Computed values

[revPBE+D3(BJ)] Ba3Al3SiGe2 (R32) (remark: doubtful: it includes the strain energy of another functional's geometry): enthalpy of mixing ΔH_mix from the P-6m2 end members BaAlGe and BaAlSi = -0.469 meV per atom